DFT results

| formula | symmetry | system | functional | computed largest energy gap near the Fermi level [eV] | computed HOMO-LUMO gap [eV] |
|---|---|---|---|---|---|
| YAl3O6 | C2/m | neutral Al vacancy (5-fold site), 30-atom cell | DFT-PBEsol | 3.527 | 0.115 |